Calculated properties

crystal; system; functional; result
clean (111) facet of Cu; "HfCl4 adsorbed on a full inhibitor layer of diethyl sulfide (bound by Et2S → C4H9S* + ½ H2; 2.7 per nm²), less one molecule per cell,, 1.48 nm² cell"; r2SCAN+rVV10; "shortest distance from the molecule's Cl to the surface's Cu 2.42 Å; shortest distance from the molecule's Hf to the surface's Cu 2.80 Å; height of the precursor's Hf above the undisturbed layer's top heavy atom -1.2 Å; net Bader charge of the adsorbed molecule -0.32 e"
Cu native-oxide surrogate, Cu2O(100) with 5.6 bridging OH per square nanometer; "MoCl5 adsorbed on a full inhibitor layer of (dimethylamino)trimethylsilane (bound by SiMe3(NMe2) + H* → SiC3H9* + C2H7N; 2.8 per nm²), less one molecule per cell,, 1.43 nm² cell"; r2SCAN+rVV10; "shortest distance from the molecule's Cl to the surface's Cu 2.52 Å; shortest distance from the molecule's Mo to the surface's O 2.21 Å; height of the precursor's Mo above the undisturbed layer's top heavy atom -1.0 Å; net Bader charge of the adsorbed molecule -1.00 e"